DFT results

compound	space group	theory	CIE 1976 lightness	a* (CIELAB colour)	colour coordinate b*	C* value in CIELAB color space
monoclinic La₆Ru₂Ga	C2/m	r²SCAN	81	-2	1	2
tetragonal Y₂Cu₂Al	P4/mbm	r²SCAN	77	3	0.00	3
Zr7Rh3	P63mc	r²SCAN	80	0.00	5	5
monoclinic Sc₄Ru₂Sn₅	P2/m	r²SCAN	79	1	1	2
hexagonal Hf₆PtAl₂	P6̄2m	r²SCAN	76	-1	-3	4
tetragonal LaNiGe₃	I4mm	r²SCAN	81	0.00	4	4
tetragonal Ca₃ZrZn₄	P4/mmm	r²SCAN	75	4	0.00	4
cubic Mn₆NiGaN₂	Fm3̄m	r²SCAN	74	1	0.00	1
tetragonal Y₂Ir₄Ga₃Ge	P4̄m2	r²SCAN	78	2	1	2
tetragonal VRh₄Pt₃	I4/mmm	r²SCAN	90	1	1	1
tetragonal Mg₄AgGa₅	P4/mmm	r²SCAN	87	1	-6	6
Ca4Au2Ge	R-3m	r²SCAN	85	-6	7	9